Calculations on Cs1 Nd1 Te3 Zn1 in #63 with HSE (remark: 4f levels left out) yield a computed Eg of 2.09 eV. Calculations on cubic arsenic trioxide with r²SCAN yield a computed Eg of 4.55 eV. Experimentally, it has a band gap of 4.0 eV (senarmontite type). Calculations on Ba24 Cr1 Hf5 O36 in #2 with HSE yield a computed Eg of 2.61 eV. With DD-RSH-CAM with spin-orbit coupling, we obtain for Bi2 Ca4 O9 in #165 a computed Eg of 4.53 eV.